Calculated properties

Q: What does r²SCAN+rVV10 give for wurtzite ZnO with Li on 8.33% of the cation sites and Y on 8.33% of the cation sites (stress-free, one quasi-random Zn40Li4Y4O48 cell)?
A: The effective coordination number of O is 3.9 and the mean bond distance of O to its bonded neighbours is 1.985 Å.

Q: What does RPBE//rev-vdW-DF2 give for the HfSi(210) surface step from Si3H8* + I* to SiH3SiH2SiH2* + HI* (reaction on the Si-terminated slab, bulk cell b < c < a) (remark: an adsorbate has partly split)?
A: The energy barrier measured from the isolated adsorbed reactants is 1.17 eV.

Task: estimate the r²SCAN-D4/SMD//B3LYP-D4 with no outer waters result for the reaction [Fe(H2O)6]³⁺ + C8H4O4²⁻ ⇌ [Fe(C8H4O4)(H2O)4]⁺ + 2 H2O in aqueous solution (ligand, in any protonation state: phthalate) (remark: the same calculation in ωB97M-V/SMD missed its lab check; the method's mean absolute error on like measurements is 10.1 log units).
Answer: log K for binding at 25 °C 26.8

Q: What does r2SCAN give for Lu2Ni2In in Cmmm (with the a axis shorter than b) (remark: not checked against measurements)?
A: The product of bulk resistivity and electron mean free path for current along a, with constant mean free path is 9.67 ×10⁻¹⁶ Ω m², the (ρ₀λ)_b, constant mean free path is 28.8 ×10⁻¹⁶ Ω m², the product of bulk resistivity and electron mean free path for current along c, with constant mean free path is 11.4 ×10⁻¹⁶ Ω m² and the (ρ₀λ)_avg, average over transport directions, constant mean free path is 13.3 ×10⁻¹⁶ Ω m².

Task: estimate the HSE06 on r²SCAN geometries result for an H atom (neighbours Ga at 1.66 Å (which has 4 O), Ga at 1.89 Å (4 O); nearest O at 2.37 and 2.38 Å) at interstitial H (charge -1; as H on metal; nearest metals Ga at 1.7 Å, Ga at 1.9 Å, Ga at 2.8 Å, Ga at 3.2 Å and Ga at 3.3 Å) in amorphous form of Ga2O3 (remark: such values missed their lab check, which had only other elements; a learned potential made the glass; usually not the lowest form at this charge).
Answer: ²H NMR quadrupolar coupling parameter C_Q 0.043 MHz and quadrupole asymmetry parameter η 0.70

Q: What does rev-vdW-DF2 give for Mo((CH3)3CN)2(N(CH3)2)2 adsorbed on Mo(110) precovered with 5.7 CH3 per nm² (slab area 1.75 × 10⁻¹⁴ cm² per cell)?
A: The total net Bader charge summed over the adsorbate atoms is -0.04 e, the change in work function due to adsorption is -0.15 eV and the highest-frequency harmonic mode of the adsorbate is 3039 cm^-1.

Q: What does transition-state theory on rev-vdW-DF2 with r²SCAN+rVV10's prefactor give for the Sb monomer on monolayer MoSe2 (remark: the same calculation in r2SCAN+rVV10 missed its lab check on barriers; a closer site of lower spin may have been missed; only a scale, as the barrier is under 3 kT)?
A: The hop frequency per pathway in the easiest direction at 25 °C is 1.5e+11 s⁻¹, the hop frequency per pathway in the easiest direction at 100 °C is 1.9e+11 s⁻¹, the hop frequency per pathway in the easiest direction at 250 °C is 2.6e+11 s⁻¹ and the hop frequency per pathway in the easiest direction at 400 °C is 3.1e+11 s⁻¹.

Task: estimate the r²SCAN with a full core hole result for an O atom (neighbours Ga at 1.89 Å (which has 4 O), Ga at 1.97 Å (4 O), In at 2.20 Å (5 O); 1.97 Å from the defect) at an O vacancy (charge +2; the missing O was bonded to 1 In and 2 Ga; nearest metals Ga at 2.0 Å, In at 2.0 Å, Ga at 3.0 Å, Ga at 3.1 Å and Ga at 3.5 Å) in non-crystalline In–Ga–Zn oxide with [In]:[Ga]:[Zn] = 2:3:1 (1 eV smearing, energy calibration from the experimental ZnO peak position) (remark: such values missed their lab check; a learned potential made the glass).
Answer: photon energy at which the O K-edge absorption cross section first reaches 0.25 Mb 531.88 eV, center of mass of the O K-edge XAS spectrum between 528 and 548 eV 538.47 eV, O K-edge XANES peak energy (peak 1 of 4) 533.1 eV, absorption peak position E_peak at the O K edge (peak 2 of 4) 536.9 eV, energy of the 3rd of 4 peaks in the O K-edge XAS spectrum 539.9 eV and photon energy of the 4th of 4 absorption maxima at the oxygen K edge 543.7 eV

Q: What does r²SCAN + Kubo-Greenwood on PBEsol geometries give for arsenic atoms randomly occupying rhodium lattice sites in Rh (metallic rhodium) in Fm-3m (N_defects/N_sites = 12.0/100, static ions, directional average)?
A: The residual resistivity ρ_0 is 47.9 μΩ-cm and the specific residual resistivity of the defects ρ_0/c is 4.0 μΩ cm per % of sites.

Q: What does r²SCAN+rVV10 on rev-vdW-DF2 geometries give for an ordered monolayer of the carboxylic acid C5H10O2 (R-COOH → RCOO* + ½ H2, R = butyl) on bare TiC(100) (5.36 molecules per nm², 1 per cell) (remark: this kind of calculation missed its lab check; such changes were mostly too negative)?
A: The ΔΦ is -0.34 eV.

Task: estimate the r²SCAN+rVV10 result for SiHMe3 adsorbed on amorphous HfO2 with 6.7 F per nm² (non-dissociative adsorption, θ = 0.84 nm⁻²) (remark: one small patch, and a learned potential made the glass; the surface is metastable, as it has a lower form).
Answer: surface distortion energy 0.08 eV, molecular deformation energy on adsorption 0.05 eV, interaction energy of the deformed adsorbate and surface -1.00 eV and change in nonlocal dispersion energy on adsorption -0.38 eV

Task: estimate the r²SCAN ΔSCF result for C on O's site next to Nb on Zr's site in monoclinic ZrO2 in P21/c (charge -1, on the O site with 4 Zr at 2.15 to 2.27 Å, atom: Nb with 1 C at 1.93 Å and 6 O at 2.03 to 2.28 Å, part of the defect) (remark: such values missed their lab check, which had only other elements).
Answer: Nb 3d core-level shift with respect to Nb_Zr in the +1 charge state -2.19 eV, initial-state contribution to the Nb 3d core-level shift relative to substitutional Nb on the Zr site in charge state +1 -1.85 eV and core-hole screening contribution to the Nb 3d binding-energy shift with respect to substitutional Nb_Zr with charge +1 -0.34 eV

Task: estimate the PBEsol on HSE06 geometries result for Ir on Sn's site in rutile SnO2 in P42/mnm (charge +1, spin 1, about D2h symmetry, nucleus: Sn with 6 O at 2.06 to 2.07 Å, 4.77 Å from the atom with the most spin, mean of 4 alike) (remark: the isotropic part lacks core polarization).
Answer: isotropic ¹¹⁹Sn hyperfine coupling constant A_iso 3.06 MHz and anisotropic part (A∥ − a)/2 of the ¹¹⁹Sn hyperfine interaction -0.21 MHz

Q: What does PW6B95-D3(BJ)//ωB97X-D3(BJ) give for the gas-phase protolysis Ta(OH)Cl4 + H2O → Ta(OH)2Cl3 + HCl (remark: the same calculation in ωB97M-V missed its lab check on transition metals' reaction enthalpies)?
A: The Δ_rH(298 K) is 0.6 kJ/mol.

Task: estimate the r²SCAN+rVV10 result for pyridine adsorbed on Ge(100)-(2×1), with one SH and one H on each dimer, and every SH on the same side of the row (coverage 0.78 per nm², intact) (remark: at best metastable, as a reacted form is lower in r2SCAN+rVV10).
Answer: q_ads (Bader, net) 0.09 e and change in vacuum level on adsorption -0.49 eV

Q: What does TASK give for interstitial H in the near-interface region of the Al2O3/Al0.25Ga0.75N(0001) system (5.0 Å into the Al0.25Ga0.75N from interface 2, the N face, (000-1), of Al0.25Ga0.75N against Al2O3, bonded to 1 N at charge +1, bonded to 2 Al + 1 Ga at charge -1) (remark: one site in one model; the same calculation in HSE06 missed its lab check)?
A: The energy of the +1/-1 transition level relative to the valence-band edge of Al0.25Ga0.75N is 2.69 eV.

Q: What does r²SCAN+rVV10 give for a surface O atom (bonded to H and Zn, and to Al of the adsorbate; donating an H bond to O; level with the adsorbate-free surface's top heavy atom) beside the adsorbed product of the step O-H* + AlMe3 → O-AlMe2* + CH4 on hydroxylated wurtzite ZnO(10-10) with 3.0 terminal OH, 3.0 bridging OH and 3.0 H2O per nm² (θ = 0.75 nm⁻²) (remark: the product may have lower forms)?
A: The O-H bond distance is 0.99 Å, the O-Zn bond distance is 1.96 Å, the O(surface)-Al(adsorbate) bond distance is 1.80 Å and the H···O distance as donor D in D–H···O is 1.74 Å.

Q: What does r²SCAN + harmonic transition-state theory give for a regular Si-N bond near the interface of nitrided SiO2 on Si0.75Ge0.25(110) strained to Si (0.2 Å into the amorphous SiO2 from interface 1, total charge 0, reaction: Si-N + H2 → Si-H + H-N) (remark: one path at one site in one model; may include a change elsewhere in the stack; only H's modes are counted; no tunnelling; not checked against measurements)?
A: The forward kinetic isotope effect, k_H/k_D, at 125 °C is 2.0, the forward kinetic isotope effect, k_H/k_D, at 400 °C is 1.9, the factor by which the reverse reaction is faster with hydrogen than with deuterium at 125 °C is 3.5 and the factor by which the reverse reaction is faster with hydrogen than with deuterium at 400 °C is 2.3.

Q: What does PBE0-D3(BJ)//ωB97X-D3(BJ) give for the reactant complex of the gas-phase protolysis TaH3Cp2 + HBr → TaH3CpBr + CpH (singlet spin state) (remark: not checked against measurements)?
A: The relative enthalpy ΔH at 298 K (isolated reactants taken as zero) is -37.6 kJ/mol.

Q: What does ωB97X-D3(BJ) give for the gas-phase ligand exchange Ni(acac)2 + Al(CH3)3 → Ni(acac)(CH3) + Al(acac)(CH3)2 (acac: acetylacetonate)?
A: The r(Ni–C) for the bond formed in the first product is 1.94 Å, the Ni-C Mayer BO (bond formed, product 1) is 1.05, the partial atomic charge (Hirshfeld) on Ni in product 1 is 0.38 e, the Al-O bond length in the second product (bond formed by the reaction) is 1.85 Å, the Mayer's bond order for the new aluminum-oxygen bond in the second-listed product is 1.34 and the charge on the aluminum centre in the second product by Hirshfeld partitioning is 0.50 e.

Q: What does HSE06 give for interstitial O near the interface of Hf0.5Zr0.5O2/SiO2 on Si(001) (0.9 Å into the amorphous SiO2 from interface 1, the upper (001) face of Si against SiO2, bonded to 2 Si at charge +1, bonded to 2 Si at charge -2) (remark: one site in one model; a metastable level; its rebonding leaves an atom further out short of a bond; the defect moves or rebonds away from this site; not converged with the cell's size; this method missed its lab check)?
A: The charge transition level above the Si VBM for 0 → -1, at the fixed geometry of the initial charge state is 0.93 eV, the relaxation energy after the vertical transition from charge 0 to -1 is 0.18 eV, the charge transition level above the Si VBM for -1 → 0, at the fixed geometry of the initial charge state is 0.57 eV, the relaxation energy after the vertical transition from charge -1 to 0 is 0.17 eV and the offset ΔQ of the potential energy minima in the configuration coordinate diagram, 0/-1 is 1.9 amu^½ Å.

Q: What does HSE06 give for a Cl–C defect pair (Cl_{O}–C_{O}) in corundum (aluminium oxide) (charge 0, spin 1/2, about C1 symmetry, nucleus: Al with 5 O at 1.86 to 2.08 Å and 1 C at 1.90 Å, 1.9 Å from the atom with the most spin) (remark: the isotropic part lacks core polarization)?
A: The a_iso(²⁷Al) is -16.0 MHz and the ²⁷Al dipolar hyperfine coupling b (A_∥ = a_iso + 2b) is 3.77 MHz.

Task: estimate the LAK on r²SCAN geometries result for a Ga atom (bonded to 4 O; 3.48 Å from the defect) at interstitial H (charge +1; as a hydroxyl; nearest metals Zn at 2.4 Å, In at 2.6 Å, In at 2.7 Å, In at 2.8 Å and In at 3.4 Å) in amorphous In-Ga-Zn oxide (In:Ga:Zn = 3:1:1) (remark: such values missed their lab check; a learned potential made the glass; the sign means little, as η is near 1).
Answer: ⁷¹Ga NMR quadrupolar coupling parameter C_Q -19.1 MHz

Task: estimate the r²SCAN+rVV10 result for MoS2 in P63/mmc (2H polytype, in shear on (0001) along [1-100], other stresses relaxed).
Answer: E_strain at shear strain γ = 5.7% 2.3 meV per atom, E_strain at shear strain γ = 6.1% 2.6 meV per atom and E_strain at shear strain γ = 7% 3.1 meV per atom